LiAgCuTaTe4 in P222, orthorhombic; GGA-PBEsol; average distance d_avg from Li to the 4 nearest atoms: 2.733 Å
LiAgIn4Se6I2 in P1, triclinic; GGA-PBEsol; average distance d_avg from Li to the 4 nearest atoms: 2.582 Å